CoCuSn₂ in P6̄m2 by PBEsol (remark: without LO-TO splitting) => highest zone-center phonon 240 cm-1
La2PdZn in P21/m, neutral Zn vacancy, 32-atom cell by r2SCAN => mean outward shift of the defect site's first shell of neighbours 0.004 Å, largest shift of a host atom 0.184 Å
Ti₂VSi₂ in P4/mbm, (100) slab, d_slab = 12.9 Å by vdW-DF2 => density of states within about 0.2 eV of the Fermi level 0.817 states/eV per atom, spin polarisation near the Fermi level -3.72 %, largest spin moment on one atom 0.755 μB
B₃AlNAsP₂ in Pm by r2SCANh => volume 12 Å³/atom